Computed values

Task: estimate the DFT (r2SCAN) result for RhPdSi [P-62m].
Answer: volume 13.8 Å³ per atom

Task: estimate the HSE06+D3 result for HfZrSeS5 [Pm].
Answer: volume 20.0 Å³ per atom

Q: What does DFT (r2SCAN) give for Y2CO [I4_1/amd]?
A: The volume is 15.2 Å³ per atom.

Q: What does r²SCAN+rVV10 give for SrPtZn [Pnma]?
A: The volume is 21.4 Å³ per atom.

Q: What does DFT-PBEsol give for BaPo(BO3)2 [R-3]?
A: The volume is 14.2 Å³ per atom.

Q: What does DFT (r2SCAN) give for Sr2Pd2Ag [Immm]?
A: The volume is 24.4 Å³ per atom.

Task: estimate the DFT (r2SCAN) result for RbNa3HF3 [Pm-3m].
Answer: volume 16.5 Å³ per atom

Q: What does DFT (r2SCAN) give for BaCu2P4 [Fddd]?
A: The volume is 18.8 Å³ per atom.

Q: What does DFT (r2SCAN) give for PdCuAl2 [Fm-3m]?
A: The volume is 13.6 Å³ per atom.

Q: What does DFT (r2SCAN) give for CsVTeO6 [P41]?
A: The volume is 14.2 Å³ per atom.

Q: What does r²SCAN+rVV10 give for ordered In1.5Ga0.5SbSe2 [R3m]?
A: The volume is 29.8 Å³ per atom.

Task: estimate the DFT (r2SCAN) result for Na2ZnGeS4 [C2/c].
Answer: volume 21.8 Å³ per atom

Q: What does DFT (r2SCAN) give for AgAuS [Cmcm]?
A: The volume is 20.9 Å³ per atom.

Q: What does DFT (r2SCAN) give for La4RuPb2 [I-42d]?
A: The volume is 31.9 Å³ per atom.

Q: What does DFT (r2SCAN) give for RhGaAs [F-43m]?
A: The volume is 17.0 Å³ per atom.

Q: What does r²SCAN+rVV10 give for RbNa2Ag3Sb2 [R-3m]?
A: The volume is 27.3 Å³ per atom.

Q: What does r²SCAN+rVV10 give for CaAc2Te4 [I-42d]?
A: The volume is 34.3 Å³ per atom.

Q: What does r²SCAN+rVV10 give for CaPb3Br8 [P-43m]?
A: The volume is 32.2 Å³ per atom.

Task: estimate the r²SCAN+rVV10 result for Sn4Sb3 [Cmmm].
Answer: volume 28.5 Å³ per atom

Q: What does DFT-PBEsol give for SrCa2Hg2 [I4/mmm]?
A: The volume is 30.3 Å³ per atom.

Q: What does DFT (r2SCAN) give for Th2SnPo [R-3m]?
A: The volume is 34.0 Å³ per atom.

Task: estimate the rev-vdW-DF2 result for Li3MgZn2Sb3 [Imm2].
Answer: volume 22.4 Å³ per atom

Task: estimate the DFT (r2SCAN) result for HfO(ClO2)2 [I2_12_12_1].
Answer: volume 16.3 Å³ per atom

Q: What does r²SCAN+D4 give for AgCuI2 [P-4m2]?
A: The volume is 30.6 Å³ per atom.